formula; space group; theory; result
melilite-type Sr₂MnGe₂O₇; -; r2SCAN+U; "number of 2p electrons per oxygen atom in filled states 5.1; normalized first moment of the occupied O 2p projected density of states about the VBM -3.23 eV"
NbPt₂; Immm; DFT (r2SCAN); "number of 4d electrons per niobium atom in filled states 4.1; barycentre of the filled part of the Nb 4d band referenced to the Fermi energy -2.96 eV; number of 5d electrons per platinum atom in filled states 8.9; barycentre of the filled part of the Pt 5d band referenced to the Fermi energy -3.76 eV"
VRh; Cmmm; DFT (r2SCAN); "number of 3d electrons per vanadium atom in filled states 3.8; barycentre of the filled part of the V 3d band referenced to the Fermi energy -2.28 eV; number of 4d electrons per rhodium atom in filled states 8.2; barycentre of the filled part of the Rh 4d band referenced to the Fermi energy -3.53 eV"
LaRh₂As₂; I4/mmm; DFT (r2SCAN); "number of 4s electrons per arsenic atom in filled states 1.5; barycentre of the filled part of the As 4s band referenced to the Fermi energy -12.00 eV; number of 4p electrons per arsenic atom in filled states 3.4; barycentre of the filled part of the As 4p band referenced to the Fermi energy -4.40 eV"
AuSn; I4/mmm; DFT (r2SCAN); "number of 5d electrons per gold atom in filled states 9.6; barycentre of the filled part of the Au 5d band referenced to the Fermi energy -4.79 eV; number of 5s electrons per tin atom in filled states 1.7; barycentre of the filled part of the Sn 5s band referenced to the Fermi energy -6.95 eV; number of 5p electrons per tin atom in filled states 2.5; barycentre of the filled part of the Sn 5p band referenced to the Fermi energy -3.42 eV"
CsPbMoF₆; Imma; r2SCAN+U; "number of 5p electrons per cesium atom in filled states 6.0; normalized first moment of the occupied Cs 5p projected density of states about the VBM -6.99 eV; number of 6s electrons per lead atom in filled states 1.9; normalized first moment of the occupied Pb 6s projected density of states about the VBM -5.90 eV; number of 6p electrons per lead atom in filled states 0.7; normalized first moment of the occupied Pb 6p projected density of states about the VBM -4.62 eV"
tristrontium tungstate (Sr₃WO₆); Cc; DFT (r2SCAN); "number of 5d electrons per tungsten atom in filled states 3.0; normalized first moment of the occupied W 5d projected density of states about the VBM -3.87 eV; number of 2p electrons per oxygen atom in filled states 5.1; normalized first moment of the occupied O 2p projected density of states about the VBM -1.77 eV"
Co₂NbIn; P4/mmm; DFT (r2SCAN); "number of 3d electrons per cobalt atom in filled states 7.8; barycentre of the filled part of the Co 3d band referenced to the Fermi energy -2.66 eV; number of 4d electrons per niobium atom in filled states 4.3; barycentre of the filled part of the Nb 4d band referenced to the Fermi energy -3.09 eV; number of 5s electrons per indium atom in filled states 1.1; barycentre of the filled part of the In 5s band referenced to the Fermi energy -6.79 eV"
Hf2CuAuGa2; P3m1; DFT (r2SCAN); "number of 5d electrons per hafnium atom in filled states 3.1; barycentre of the filled part of the Hf 5d band referenced to the Fermi energy -2.61 eV; number of 3d electrons per copper atom in filled states 9.6; barycentre of the filled part of the Cu 3d band referenced to the Fermi energy -3.57 eV; number of 5d electrons per gold atom in filled states 9.4; barycentre of the filled part of the Au 5d band referenced to the Fermi energy -5.85 eV"
Cs₆Au₃ICl₂; C2/m; r2SCAN+rVV10; "number of 3p electrons per chlorine atom in filled states 5.8; normalized first moment of the occupied Cl 3p projected density of states about the VBM -1.76 eV"
C10H11CrNO2; P21/m; r2SCAN+rVV10; "number of 2p electrons per carbon atom in filled states 2.7; normalized first moment of the occupied C 2p projected density of states about the VBM -5.25 eV; number of 2p electrons per oxygen atom in filled states 4.5; normalized first moment of the occupied O 2p projected density of states about the VBM -6.04 eV"
Sc₁₂Ni₅In; Immm; DFT (r2SCAN); "number of 3d electrons per scandium atom in filled states 1.9; barycentre of the filled part of the Sc 3d band referenced to the Fermi energy -1.45 eV; number of 3d electrons per nickel atom in filled states 8.9; barycentre of the filled part of the Ni 3d band referenced to the Fermi energy -2.30 eV; number of 5s electrons per indium atom in filled states 1.3; barycentre of the filled part of the In 5s band referenced to the Fermi energy -5.89 eV"